DFT results

ScInGa2N4 (Cm); RPA@r2SCAN; formation energy -0.51 eV per atom
MgHf3N4 (Pm-3m, no. 221); PBEsol; Poisson's ratio (Hill) 0.209; longitudinal wave velocity of the polycrystalline aggregate 6.651 km/s; v_t (polycrystal) 4.034 km/s; Debye temperature from elastic constants 594.2 K
ordered Si0.125Ge0.875 (P-4m2, no. 115); PBEsol (remark: without LO-TO splitting); top zone-centre optical mode 392 cm⁻¹
Cu2CdGeSSe3 (Cm, no. 8), at 1 GPa; PBEsol (remark: doubtful: the gap is so narrow that the bands may be crossed or inverted); calculated bandgap 0.03 eV
Sn2Ge3C (P3m1), -1.2% biaxial strain in the (10-10) plane; PBEsol; mean density of states in a window of roughly ±0.2 eV centred on E_F 0.131 states/eV per atom; strain energy 3.055 meV atom⁻¹; direction-averaged in-plane stress σ_ip (positive for tension) -1.842 GPa
CsInBr3 (Imm2, no. 44), biaxially strained by -3% in the (001) plane; PBEsol; frequency of the lowest Γ-point optical mode (negative values denote imaginary frequencies) 20.68 cm⁻¹; average electronic part of the relative permittivity 3.189; static refractive index n(0) averaged over directions 1.786
Ti2NbMg (P4/mmm, no. 123); optB88-vdW; calculated bandgap 0.00 eV
In5Sb3Te3 (Pmm2); GAM; G_VRH 11.94 GPa; VRH-averaged elastic modulus E 30.19 GPa; Poisson's ratio (Hill) 0.264; longitudinal wave velocity of the polycrystalline aggregate 2.743 km/s; v_t (polycrystal) 1.553 km/s; Debye temperature from elastic constants 149.9 K
VTl2F4 (I4/mmm, no. 139), biaxially strained by +1.6% in the (001) plane; r2SCAN; net magnetization 0.43 μB/atom
LaCu2Zn2 (I4/mmm, no. 139), biaxially strained by +1% in the (110) plane; BEEF-vdW; calculated bandgap 0.00 eV
K2Na2GeO4 (C2/m, no. 12), with the lattice vectors of K2Na2SnO4; r2SCAN; average nearest-neighbor distance ⟨d_NN⟩ 2.152 Å; average distance from the Ge site to its 6 nearest neighbors 2.072 Å
Sn2Ge2S3Se (Cm, no. 8), biaxially strained by -2% in the (001) plane; PBEsol; average volume per atom 21.8 Å3/atom